compound & symmetry & case & functional & remark & substitutional energy [eV] \\
\hline
PdPtNi$_{2}$Ge$_{2}$ (palladium platinum nickel germanide) & P4mm & Si dopant on a Ge site (next to 4 Ni, 1 Pd and 4 Pt), substitution level 1/8 & r2SCAN & - & -0.8 \\
In6P2As3Sb & P1 & Se substituting for P (site 1 of 2), 1 in 4 & r2SCAN+rVV10 & doubtful & -0.1 \\
TeSe3O & P1 & As substituting for Se (site 4 of 6), 1 in 18 & HSE06 & doubtful: it includes the strain energy of another functional's geometry & 1.6 \\
V$_{8}$Zn intermetallic & I4/mmm & Mo dopant on a vanadium site (next to 12 V and 2 Zn), substitution level 1/24 & PBEsol & - & 0.1 \\